Task: estimate the B3PW91 result for Ge3Si [P3m1] (-1.5% biaxial strain in the (0001) plane).
Answer: calculated lowest direct bandgap 1.483 eV

Task: estimate the HSE06@PBE result for ordered LiTa0.5Nb0.5O3 [R3] (+1.6% uniaxial deformation along [11-20], cell otherwise fixed).
Answer: calculated electronic band gap 5.39 eV